scalar-relativistic r2SCAN gives an isolated neutral Te–Cs atom pair (lowest-lying electronic state obtained) a HOMO energy at 0.8 Å of -3.67 eV, a HOMO energy at 0.9 Å of -3.63 eV, a HOMO energy at 1 Å of -2.88 eV, a HOMO energy at 1.1 Å of -2.20 eV, a HOMO energy at 1.2 Å of -2.23 eV and a HOMO energy at 1.3 Å of -2.08 eV.
scalar-relativistic r2SCAN gives an isolated neutral Be–Cs atom pair (lowest-lying electronic state obtained) a HOMO energy at 1.5 Å of -3.17 eV, a HOMO energy at 1.6 Å of -3.12 eV, a HOMO energy at 1.8 Å of -2.99 eV, a HOMO energy at 2 Å of -2.83 eV, a HOMO energy at 2.2 Å of -2.58 eV and a HOMO energy at 2.4 Å of -2.29 eV.
scalar-relativistic r2SCAN gives an isolated neutral F–Se atom pair (lowest-lying electronic state obtained) a HOMO energy at 1 Å of -3.86 eV, a HOMO energy at 1.1 Å of -4.08 eV, a HOMO energy at 1.2 Å of -4.35 eV, a HOMO energy at 1.3 Å of -4.67 eV, a HOMO energy at 1.4 Å of -4.99 eV and a HOMO energy at 1.5 Å of -5.31 eV.
scalar-relativistic r2SCAN gives an isolated neutral Ni–Ba atom pair (lowest-lying electronic state obtained) a HOMO energy at 0.3 Å of -4.05 eV, a HOMO energy at 0.35 Å of -5.84 eV, a HOMO energy at 0.4 Å of -1.72 eV, a HOMO energy at 0.45 Å of -2.69 eV, a HOMO energy at 0.5 Å of -3.63 eV and a HOMO energy at 0.6 Å of -2.87 eV.
scalar-relativistic r2SCAN gives an isolated neutral Kr–Ag atom pair (lowest-lying electronic state obtained) a HOMO energy at 0.7 Å of -2.26 eV, a HOMO energy at 0.8 Å of -2.29 eV, a HOMO energy at 0.9 Å of -2.56 eV, a HOMO energy at 1 Å of -2.84 eV, a HOMO energy at 1.1 Å of -3.10 eV and a HOMO energy at 1.2 Å of -3.29 eV.
scalar-relativistic r2SCAN gives an isolated neutral Zr–Sn atom pair (lowest-lying electronic state obtained) a HOMO energy at 2.2 Å of -4.12 eV and a HOMO energy at 2.4 Å of -3.85 eV.
scalar-relativistic r2SCAN predicts that an isolated neutral Rh–I atom pair (lowest-lying electronic state obtained) has a HOMO energy at 0.35 Å of -4.13 eV, a HOMO energy at 0.4 Å of -4.53 eV, a HOMO energy at 0.45 Å of -4.91 eV, a HOMO energy at 0.5 Å of -5.86 eV, a HOMO energy at 0.6 Å of -5.11 eV and a HOMO energy at 0.7 Å of -3.67 eV.
scalar-relativistic r2SCAN predicts that an isolated neutral N–Kr atom pair (lowest-lying electronic state obtained) has a HOMO energy at 2.6 Å of -7.75 eV, a HOMO energy at 2.8 Å of -8.16 eV, a HOMO energy at 3 Å of -8.44 eV and a HOMO energy at 3.25 Å of -8.66 eV.
scalar-relativistic r2SCAN gives an isolated neutral He–Sr atom pair (lowest-lying electronic state obtained) a HOMO energy at 0.07 Å of -3.21 eV, a HOMO energy at 0.1 Å of -3.09 eV, a HOMO energy at 0.125 Å of -3.55 eV, a HOMO energy at 0.15 Å of -3.54 eV, a HOMO energy at 0.2 Å of -3.74 eV and a HOMO energy at 0.25 Å of -3.89 eV.
scalar-relativistic r2SCAN gives an isolated neutral Y–Tc atom pair (lowest-lying electronic state obtained) a HOMO energy at 0.3 Å of -1.28 eV, a HOMO energy at 0.35 Å of -2.73 eV, a HOMO energy at 0.4 Å of -1.18 eV, a HOMO energy at 0.45 Å of -3.09 eV, a HOMO energy at 0.5 Å of -3.26 eV and a HOMO energy at 0.6 Å of -3.31 eV.
scalar-relativistic r2SCAN gives an isolated neutral Ag–Os atom pair (lowest-lying electronic state obtained) a HOMO energy at 1.5 Å of -4.71 eV, a HOMO energy at 1.6 Å of -4.39 eV, a HOMO energy at 1.8 Å of -3.92 eV, a HOMO energy at 2 Å of -4.00 eV, a HOMO energy at 2.2 Å of -3.98 eV and a HOMO energy at 2.4 Å of -3.97 eV.
scalar-relativistic r2SCAN predicts that an isolated pair of neutral H and Pd atoms (lowest electronic state found) has a HOMO energy at 0.05 Å of -4.78 eV, a HOMO energy at 0.07 Å of -4.76 eV, a HOMO energy at 0.1 Å of -4.76 eV, a HOMO energy at 0.125 Å of -4.79 eV, a HOMO energy at 0.15 Å of -4.82 eV and a HOMO energy at 0.2 Å of -4.84 eV.
scalar-relativistic r2SCAN gives an isolated pair of neutral Ga and Rb atoms (lowest electronic state found) a HOMO energy at 1.2 Å of -3.22 eV, a HOMO energy at 1.3 Å of -3.20 eV, a HOMO energy at 1.4 Å of -3.17 eV, a HOMO energy at 1.5 Å of -3.12 eV, a HOMO energy at 1.6 Å of -3.06 eV and a HOMO energy at 1.8 Å of -2.93 eV.
scalar-relativistic r2SCAN predicts that an isolated neutral Ga–W atom pair (lowest-lying electronic state obtained) has a HOMO energy at 1.4 Å of -4.99 eV, a HOMO energy at 1.5 Å of -4.64 eV, a HOMO energy at 1.6 Å of -4.36 eV, a HOMO energy at 1.8 Å of -4.55 eV, a HOMO energy at 2 Å of -4.09 eV and a HOMO energy at 2.2 Å of -3.76 eV.
scalar-relativistic r2SCAN predicts that an isolated neutral H–Zr atom pair (lowest-lying electronic state obtained) has a HOMO energy at 1.2 Å of -3.22 eV, a HOMO energy at 1.3 Å of -3.23 eV, a HOMO energy at 1.4 Å of -3.27 eV and a HOMO energy at 1.5 Å of -3.33 eV.
scalar-relativistic r2SCAN predicts that an isolated neutral V–Cr atom pair (lowest-lying electronic state obtained) has a HOMO energy at 0.5 Å of -3.75 eV, a HOMO energy at 0.6 Å of -4.12 eV, a HOMO energy at 0.7 Å of -3.65 eV, a HOMO energy at 0.8 Å of -3.22 eV, a HOMO energy at 0.9 Å of -3.12 eV and a HOMO energy at 1 Å of -3.11 eV.